Calculated properties

K-Ag-Bi compound K3Ag3Bi2 (space group R-3m), interstitial H (H_i) / the study of a defect (r²SCAN, against HSE06's band edges) / defect's formation energy in mid-gap, under the growth that favours it 1.51 eV
MoSeI (space group F-43m), interstitial H (H_i) / the study of a defect (r²SCAN+rVV10, against HSE06's band edges) / defect's formation energy in mid-gap, under the growth that favours it 2.00 eV
indium aluminum antimonide InAl2Sb3 (space group P3m1), interstitial H (H_i) / the study of a defect (r²SCAN+rVV10, against HSE06's band edges) / defect's formation energy in mid-gap, under the growth that favours it 1.37 eV
indium aluminum oxide InAlO3 (space group P63mc), interstitial H (H_i) / the study of a defect (r²SCAN, against HSE06's band edges) / defect's formation energy in mid-gap, under the growth that favours it 0.32 eV
calcite-type aluminum orthoborate (space group R-3c), interstitial K (K_i) / the study of a defect (r²SCAN, against HSE06's band edges) / defect's formation energy in mid-gap, under the growth that favours it 10.76 eV
24R-silicon carbide, interstitial Cu (Cu_i) / the study of a defect (r²SCAN, against HSE06's band edges) / defect's formation energy in mid-gap, under the growth that favours it 4.46 eV / mid-gap cost of interstitial Cu from its element 4.46 eV
SiOSe3 (space group P31), N substitutional on O (N_O) / the study of a defect (r²SCAN+rVV10, against HSE06's band edges) / defect's formation energy in mid-gap, under the growth that favours it 1.56 eV
YZnAsO (space group P4/nmm), interstitial H (H_i) / the study of a defect (r²SCAN, against HSE06's band edges) / defect's formation energy in mid-gap, under the growth that favours it 1.81 eV
MgCdAlSi2N5 (space group P21), Cd vacancy / the study of a defect (r²SCAN, against HSE06's band edges, with one trapped carrier's self-interaction removed) / defect's formation energy in mid-gap, under the growth that favours it 2.44 eV
CdInPS (space group R3m), interstitial H (H_i) / the study of a defect (r²SCAN, against HSE06's band edges) / defect's formation energy in mid-gap, under the growth that favours it 1.10 eV
barium calcium gallium oxide BaCaGa4O8 (space group Imm2), Sn substitutional on Ga (Sn_Ga) / the study of a defect (r²SCAN, against HSE06's band edges) / defect's formation energy in mid-gap, under the growth that favours it 0.42 eV
Cu3Hg3Be3Al2BTe12 (space group I-4), interstitial H / the study of a defect (r²SCAN, against HSE06's band edges) / defect's formation energy in mid-gap, under the growth that favours it 0.32 eV
BeAl2GeAs4 (space group I-42m), interstitial H (H_i) / the study of a defect (r²SCAN, against HSE06's band edges) / defect's formation energy in mid-gap, under the growth that favours it 1.85 eV
tetragonal calcium metasilicate perovskite (space group I4/mcm), N substitutional on O (N_O) / the study of a defect (r²SCAN, against HSE06's band edges) / defect's formation energy in mid-gap, under the growth that favours it 1.56 eV
calcium cadmium oxide Ca4CdO5 (space group C2/m), Na substitutional on Ca (Na_Ca) / the study of a defect (r²SCAN, against HSE06's band edges) / defect's formation energy in mid-gap, under the growth that favours it -0.56 eV
Al2Te2S (space group Imm2), Zn substitutional on Al (Zn_Al) / the study of a defect (r²SCAN+rVV10, against HSE06's band edges, with one trapped carrier's self-interaction removed) / defect's formation energy in mid-gap, under the growth that favours it 0.65 eV